| compound | space group | case | method | remark | theoretical band gap [eV] |
|---|---|---|---|---|---|
| Mo₂CrS₂Se₄ | P3m1, No. 156 | (0001) plane strained biaxially by -3% | rVV10 | not the ground state; doubtful: the gap is so narrow that the bands may be crossed or inverted | 0.02 |